{"compound": "Q³ α-cristobalite SiO2(101) surface (4.9 SiOH nm⁻²)", "system": "band of the O-H stretch of weakly hydrogen-bonded OH bonded to Si (mixed with the O-H stretch of OH bonded to Si; the higher in wavenumber of 2 such; one mode per cell) at the reacting site after the step O-SiMe3* + AlMe3 → O-AlMe2* + SiMe4 (earlier: SiMe3(NMe2) binds at O-H and loses NMe2 as HNMe2), 1.6 nm² cell", "method": "rev-vdW-DF2", "remark": "not checked against measurements; the product may have lower forms", "IR intensity per cell with the field normal to the surface [km/mol]": 1.4}
{"compound": "H-terminated Si(100)-(2×1) (one H per dimer atom)", "system": "band of the antisymmetric deformation of CH3 bonded to N (mixed with the antisymmetric deformation of CH3 bonded to C; the lower in wavenumber of 2 such; one mode per cell) at the reacting site after the step Si-H* + Hf(NEtMe)4 → Si-NEtMe* + HfH(NEtMe)3, 1.2 nm² cell", "method": "rev-vdW-DF2", "remark": "not checked against measurements; the product may have lower forms", "IR intensity per cell with the field normal to the surface [km/mol]": 0.5}